Computed values

PtAl₃ in P3̄m1, at the lattice parameters of CuAl₃
functional: r2SCAN meta-GGA
density of states within about 0.2 eV of the Fermi energy: 0.363 states/eV per atom
Fermi velocity averaged over the Fermi surface: 8.105 10⁵ m/s
intraband plasma frequency ω_p (isotropic average): 8.034 eV
unscreened plasma energy in the basal plane: 7.329 eV
Drude plasma energy ħω_p along the c axis: 9.285 eV
mean ρ_0 × λ over crystal directions: 8.207 10⁻¹⁶ Ω m²